Computed values

| Crystal | Symmetry | Case | Theory | Remark | Result |
|---|---|---|---|---|---|
| Se₂F | C2/m, #12 | - | HSE06+D3(BJ) | - | computed bandgap 0.81 eV |
| CaCuTiH₆ (calcium copper titanium hydride) | F-43m, #216 | - | AM05 | - | total magnetic moment per atom 0.12 μB/atom |
| LaAuSe2 | Pc | - | MACE-MPA-0+D3(BJ) (machine-learned potential) | without LO-TO splitting | highest Γ-point phonon frequency 249 1/cm |
| intermetallic CuInSn | R-3m, #166 | - | DFT-PBEsol | - | ρ 7.690 g cm⁻³; mean NN distance 2.659 angstrom; lattice constant a 4.255 angstrom; c 24.55 angstrom; average Cu-site bond length (7 nearest neighbors) 2.690 angstrom |
| intermetallic MnAg₈Cu₂ | C2/m, #12 | - | DFT (r2SCAN) | - | total magnetic moment per atom 0.40 μB/atom |
| intermetallic Fe₃Co₂PtNi₆ | Pm, #6 | - | DFT (LDA) | - | total magnetic moment per atom 1.21 μB/atom |
| BaAs (barium arsenide) | P-6m2, #187 | - | PET-MAD-S 1.6 (machine-learned potential) | - | bulk modulus 35 GPa |
| HfSc₂PdCu₂Zn₃ | Amm2, #38 | - | DFT (r2SCAN) | - | mean density of states in a window of roughly ±0.2 eV centred on EF 0.692 states/eV per atom |
| MnFe3In4 | P4/mmm | - | MACE-MPA-0 (machine-learned potential) | - | formation energy per atom 0.28 eV per atom |
| HfTeSe₄ | C2/m, #12 | - | rev-vdW-DF2 | - | conduction-band effective mass 0.12 m_e |
| intermetallic Ni₄Ru₃Al | Pmmm, #47 | +1.5% equibiaxial strain in (001), other strain components zero | DFT (r2SCAN) | - | mean NN distance 2.582 angstrom; shortest Al–X distance (X in the first shell) 2.594 angstrom; first-shell Al bond distance (max.) 2.611 angstrom |
| intermetallic W₂Mo₃Ni | Pmmm, #47 | - | DFT-PBEsol | - | V/N 14.9 Å³/atom |
| NaBeP (sodium beryllium phosphide) | P6₃/mmc, #194 | - | DD-RSH-CAM | - | computed bandgap 2.35 eV |
| Ca2PbCl6 | P-31c | - | rev-vdW-DF2 | - | formation energy per atom -2.15 eV per atom |
| BaPd2Si | Pmmn | - | optPBE-vdW | - | mean density of states in a window of roughly ±0.2 eV centred on EF 0.456 states/eV per atom |
| intermetallic PtCoNi | P3m1, #156 | - | AM05 | doubtful: it includes the strain energy of another functional's geometry | formation energy per atom 0.07 eV per atom |